{"formula": "3C-SiC", "sg": "F-43m", "case": "vacancy of Si next to interstitial H, 3C polytype, charge -1, spin 1, about C3v symmetry", "xc": "DD-PBE0 on HSE06 geometries", "remark": "such values missed their lab check; not corrected for spin contamination", "electron spin dipole-dipole part of the fine-structure parameter D [MHz]": 1823, "unsigned ZFS E value (electron spin dipolar term only) [MHz]": 0.00}